Simulation summary

[DFT (PBEsol)] ordered YHfGe0.5Si0.5 [P4mm, no. 99], constrained to the Y2Ti2GeSi lattice: D(E) averaged from about 0.2 eV below to about 0.2 eV above E_F = 0.861 states/eV per atom, free-carrier plasma energy averaged over all directions = 3.303 eV, c-axis Drude plasma frequency = 2.099 eV, direction-averaged resistivity scaling figure of merit (ρ_0λ) = 14.83 10⁻¹⁶ Ω m², ρλ perpendicular to the c-axis = 11.72 10⁻¹⁶ Ω m², c-axis resistivity–mean free path product = 31.61 10⁻¹⁶ Ω m²
[HSE06 hybrid DFT] CaLa2Ga3 intermetallic [P4/mmm, no. 123], [001] axis strained uniaxially by -1.2%: D(E) averaged from about 0.2 eV below to about 0.2 eV above E_F = 0.554 states/eV per atom
[rSCAN] Y2CuAl intermetallic [Fm-3m, no. 225]: D(E) averaged from about 0.2 eV below to about 0.2 eV above E_F = 0.675 states/eV per atom, average Fermi velocity = 3.115 10⁵ m/s
[HSEsol] TiSeTe [P-3m1, no. 164]: D(E) averaged from about 0.2 eV below to about 0.2 eV above E_F = 0.293 states/eV per atom
[MS2] ScHfGa6 [P4/mmm] (remark: doubtful): D(E) averaged from about 0.2 eV below to about 0.2 eV above E_F = 0.241 states/eV per atom
[LDA (VWN)+SOC] CaLuRh2 intermetallic [P4/mmm, no. 123] (remark: doubtful): D(E) averaged from about 0.2 eV below to about 0.2 eV above E_F = 0.397 states/eV per atom, average Fermi velocity = 6.245 10⁵ m/s
[DFT (PBEsol)] TiCo2Pt intermetallic [P4/mmm, no. 123], -2.25% (001) biaxial strain (remark: doubtful: the cells may be in different spin or electronic states, so their differences needn't come from the stated change): D(E) averaged from about 0.2 eV below to about 0.2 eV above E_F = 0.851 states/eV per atom, average Fermi velocity = 3.009 10⁵ m/s, largest single-site spin moment (m_max) = 0.000 μ_B, strain energy per atom = 9.017 meV/atom, mean in-plane normal stress in the tension-positive convention = -9.597 GPa
[DFT (PBEsol)] MoCu2Au2 [P-3m1]: D(E) averaged from about 0.2 eV below to about 0.2 eV above E_F = 0.533 states/eV per atom